## VWO5 (space group P4/n)
r2SCAN+U+rVV10 results
maximum local magnetic moment: 0.69 Bohr magnetons
magnetisation μ0M: 0.00 T
E(lowest non-FM order) − E(FM): -5 meV per magnetic atom

## La3TiO (space group Pm-3m)
r2SCAN+rVV10 results
maximum local magnetic moment: 1.93 Bohr magnetons
magnetisation μ0M: 0.00 T
magnitude of the spin polarization at the Fermi level: 0.00 %
E(lowest non-FM order) − E(FM): -126 meV per magnetic atom

## gadolinium gallium garnet (Gd3Ga5O12)
r2SCAN meta-GGA results
remark: the magnetic order is undecided
maximum local magnetic moment: 6.88 Bohr magnetons
magnetisation μ0M: 0.00 T
E(lowest non-FM order) − E(FM): -1 meV per magnetic atom

## Zr2Cr4Si5 (space group Ibam)
r2SCAN meta-GGA results
maximum local magnetic moment: 1.86 Bohr magnetons
magnetisation μ0M: 0.00 T
magnitude of the spin polarization at the Fermi level: 0.00 %
E(lowest non-FM order) − E(FM): -63 meV per magnetic atom

## Zn3MnS4 (space group P3m1)
r2SCAN meta-GGA results
maximum local magnetic moment: 4.10 Bohr magnetons
magnetisation μ0M: 0.00 T
E(lowest non-FM order) − E(FM): -135 meV per magnetic atom

## CoSn2 (cobalt distannide) (space group I4/mcm)
r2SCAN+rVV10 results
maximum local magnetic moment: 0.58 Bohr magnetons
magnetisation μ0M: 0.00 T
magnitude of the spin polarization at the Fermi level: 0.00 %
E(lowest non-FM order) − E(FM): -17 meV per magnetic atom

## GdCu2O4 (space group C2/c)
r2SCAN+U results
maximum local magnetic moment: 6.89 Bohr magnetons
magnetisation μ0M: 0.00 T
E(lowest non-FM order) − E(FM): -1 meV per magnetic atom

## V4Ga2N (space group I41/amd)
r2SCAN meta-GGA results
maximum local magnetic moment: 0.91 Bohr magnetons
magnetisation μ0M: 0.32 T
magnitude of the spin polarization at the Fermi level: 15 %
E(lowest non-FM order) − E(FM): -22 meV per magnetic atom

## Ba6IrO2 (space group C2/c)
r2SCAN meta-GGA results
maximum local magnetic moment: 0.02 Bohr magnetons
magnetisation μ0M: 0.02 T
magnitude of the spin polarization at the Fermi level: 9 %

## BaLa2Ru (space group R-3m)
r2SCAN meta-GGA results
remark: the magnetic order is undecided
maximum local magnetic moment: 0.13 Bohr magnetons
magnetisation μ0M: 0.01 T
magnitude of the spin polarization at the Fermi level: 42 %

## Ho4Mn3RuSi4 (space group Pm)
r2SCAN meta-GGA results
remark: 4f moments left out
maximum local magnetic moment: 3.77 Bohr magnetons
magnetisation μ0M: 0.00 T
magnitude of the spin polarization at the Fermi level: 0.00 %
E(lowest non-FM order) − E(FM): -85 meV per magnetic atom

## V2Co3Ga3 (space group Immm)
DFT-LDA results
remark: the magnetic order is undecided
maximum local magnetic moment: 0.07 Bohr magnetons
magnetisation μ0M: 0.01 T
magnitude of the spin polarization at the Fermi level: 1 %
E(lowest non-FM order) − E(FM): 0.0 meV per magnetic atom

## Ba2Ni(OH)6 (space group P21/c)
r2SCAN+U results
maximum local magnetic moment: 1.71 Bohr magnetons
magnetisation μ0M: 0.00 T
E(lowest non-FM order) − E(FM): -2 meV per magnetic atom

## Mn2Cr3O12 (space group P21/c)
r2SCAN meta-GGA results
maximum local magnetic moment: 3.08 Bohr magnetons
magnetisation μ0M: 0.00 T
E(lowest non-FM order) − E(FM): -11 meV per magnetic atom

## FeIrO4 (space group P2/c)
r2SCAN+U results
maximum local magnetic moment: 3.87 Bohr magnetons
magnetisation μ0M: 0.58 T
magnitude of the spin polarization at the Fermi level: 74 %
E(lowest non-FM order) − E(FM): 27 meV per magnetic atom

## Sr5Si2P (space group I4/mcm)
r2SCAN meta-GGA results
remark: the magnetic order is undecided
maximum local magnetic moment: 0.05 Bohr magnetons
magnetisation μ0M: 0.05 T
magnitude of the spin polarization at the Fermi level: 22 %